First-principles data

At the r2SCAN meta-GGA level, Ni2IrSe4 [Imma] shows a site-projected magnetic moment of Ir of 0.06 μ_B.
At the r2SCAN meta-GGA level, Al3PdBa [I4mm] shows a real part of the dielectric function at 633 nm of -12 and an ε2 at 633 nm of 15.
At the r²SCAN+rVV10 shifted to the HSE06 gap level, barium triflate [C2/c] shows a photon energy at which the direct absorption coefficient reaches 1 μm⁻¹ of 8.62 eV, a computed absorption onset energy minus bandgap of 0.09 eV, a photon energy at which the direct absorption coefficient reaches 10 μm⁻¹ of 9.27 eV, a direct absorption coefficient at 589 nm of 0.00 per μm and a photovoltaic efficiency limit of a 0.5 μm film from direct optical transitions of 0.0 %.
According to r²SCAN+rVV10, C5H4N6O4 [Pca21] has an electron occupation of the 2p subshell per nitrogen atom of 3.0 and an occupied N 2p band centre relative to the VBM of -4.06 eV.
According to r2SCAN meta-GGA, V5Ti [P-1] has an electron occupation of the 3d subshell per titanium atom of 3.0, a mean energy of the filled titanium 3d states measured from the Fermi level of -1.60 eV, an electron occupation of the 3d subshell per vanadium atom of 4.0 and a mean energy of the filled vanadium 3d states measured from the Fermi level of -1.51 eV.
According to r²SCAN+rVV10, PbMg5Li3Sb3 [R3m] has an electric field gradient Vzz at Pb of 3.75 ×10²¹ V/m² and an asymmetry parameter η of the Pb EFG tensor of 0.00.
At the r2SCAN meta-GGA level, Ba2GaAl2 [C2/m] shows an electron occupation of the 3p subshell per aluminum atom of 2.6 and a mean energy of the filled aluminum 3p states measured from the Fermi level of -1.61 eV.
According to r2SCAN meta-GGA, calcium tetraboride [P4/mbm] has a distance between nearest boron atoms of 1.69 Å and a closest Ca–B contact distance of 2.74 Å.
At the r2SCAN meta-GGA level, NiSrP2 [Cmcm] shows an unsigned quadrupole coupling constant (QCC) of Ni of 8.18 MHz and a highest pure quadrupole resonance frequency of nickel of 4.11 MHz.
At the r2SCAN meta-GGA level, AlZnMn4C2 [P-6m2] shows a product of resistivity and electron mean free path along the least favourable axis of 28.0 ×10⁻¹⁶ Ω m².
At the r2SCAN meta-GGA level, Ga3ZnY4 [Pmm2] shows a magnetization M of 0.11 μB/atom.
At the r2SCAN meta-GGA level, Al4Y3 [Cmcm] shows a plasma frequency of 2.52 eV, an rms Fermi velocity ⟨v_F²⟩^(1/2) of 2.88 ×10⁵ m/s, a resistivity–mean free path product (ρλ) of 23.7 ×10⁻¹⁶ Ω m², a minimum plasma frequency of 1.99 eV, a max. plasma freq. of 3.03 eV and a resistivity–mean free path product along the best axis of 17.2 ×10⁻¹⁶ Ω m².
According to r2SCAN meta-GGA, Cu5AuZnGa2 [Cmc21] has a density of states at the Fermi energy including spin-orbit interaction of 0.28 per eV per atom.
According to r²SCAN+U, V7Ba8O22 [C2/m] has an average Bader volume per Ba atom of 22.8 Å^3, an average Bader volume per V atom of 7.7 Å^3 and an average Bader volume per O atom of 14.5 Å^3.
At the r²SCAN+rVV10 level, C12H14N2O7S [P-1] shows an average Bader volume per C atom of 9.5 Å^3, an average Bader volume per H atom of 4.1 Å^3, an average Bader volume per O atom of 17.4 Å^3, an average Bader volume per N atom of 15.4 Å^3 and an average Bader volume per S atom of 5.2 Å^3.
At the r²SCAN shifted to the HSE06 gap level, CaC2-type barium carbide shows a photon energy at which the direct absorption coefficient reaches 1 μm⁻¹ of 3.55 eV, a computed absorption onset energy minus bandgap of 0.68 eV, a photon energy at which the direct absorption coefficient reaches 10 μm⁻¹ of 4.67 eV, a direct absorption coefficient at 589 nm of 0.00 per μm and a photovoltaic efficiency limit of a 0.5 μm film from direct optical transitions of 0.9 %.
At the r²SCAN+U+rVV10 level, VCdKCl6 [Cc] shows an average volume per atom of 27.1 Å³/atom.
At the r2SCAN meta-GGA level, YMn2Al9 [P6/mmm] shows a magnetization M of 0.03 μB/atom.
At the r2SCAN meta-GGA level, GaPt2MgLa [I-4m2] shows a product of resistivity and electron mean free path along the least favourable axis of 19.2 ×10⁻¹⁶ Ω m².
According to r2SCAN meta-GGA, RuMn3Sc2 [P63/mmc] has an ε2 at 3 eV excluding the intraband (Drude) term of 17 and an ε2 at 5 eV excluding the intraband (Drude) term of 8.2.
According to r2SCAN meta-GGA, LaMg2Rh2 [I4/mmm] has a L* value of 79, a CIELAB a* of 2, a yellowness (b*) of -2 and a CIELAB chroma C* of 3.
According to HSE06 hybrid DFT, Rb2ReI2Br4 [I4/m] has a computed minimum direct band gap of 2.72 eV.
According to r2SCAN meta-GGA, AlGaIrRh [F-43m] has a closest Ir–Al contact distance of 2.60 Å, a closest Ir–Ga contact distance of 2.60 Å and a closest Rh–Ga contact distance of 2.60 Å.
At the r2SCAN meta-GGA level, MgCa3 [Pm-3m] shows an electric field gradient Vzz at Ca of -0.41 ×10²¹ V/m², an asymmetry parameter η of the Ca EFG tensor of 0.00, an unsigned quadrupole coupling constant (QCC) of Ca of 0.403 MHz, a highest pure quadrupole resonance frequency of calcium of 0.086 MHz and an electric field gradient Vzz at Mg of 0.00 ×10²¹ V/m².
At the r2SCAN meta-GGA level, InZn2Pd5Ca2 [P4/mbm] shows an average volume per atom of 17.8 Å³/atom.
According to r2SCAN meta-GGA, CrTa2B6 [P6/mmm] has a K0 of 274 GPa.
At the r2SCAN meta-GGA level, RhK2RbH6 [Fm-3m] shows an electric field gradient Vzz at Rb of 0.00 ×10²¹ V/m², an electric field gradient Vzz at K of 0.00 ×10²¹ V/m², an electric field gradient Vzz at Rh of 0.00 ×10²¹ V/m², an electric field gradient Vzz at H of 1.24 ×10²¹ V/m², an asymmetry parameter η of the H EFG tensor of 0.00 and an unsigned quadrupole coupling constant (QCC) of H of 0.086 MHz.
At the r2SCAN meta-GGA level, PtRh2Ta [P4/mmm] shows an ε2 at 3 eV excluding the intraband (Drude) term of 37 and an ε2 at 5 eV excluding the intraband (Drude) term of 9.8.
At the r2SCAN meta-GGA level, PuScBaO6 [P-31c] shows a formation energy per atom of -3.03 eV/atom.
At the r2SCAN meta-GGA level, SrBaNF [R3m] shows an elastic modulus c11 of 104 GPa, an elastic modulus c12 of 39.3 GPa, an elastic modulus c13 of 18.6 GPa, an elastic modulus c33 of 98.5 GPa, an elastic modulus c44 of 7.5 GPa and an elastic modulus c14 of -2.5 GPa.
According to r2SCAN meta-GGA, CaHfP2O8 [C2/m] has a hole effective mass along b of 1.8 m_e and a hole effective mass at 20° from the c axis of 9.9 m_e.
According to r2SCAN meta-GGA, Ta2Zn3Al3 [Pmmm] has an interband ε2 averaged over 800–2500 nm of 19.